DFT results

r2SCAN+rVV10 predicts that BiGe3Te6 (space group P-1) has a ΔHf of -0.06 eV/atom.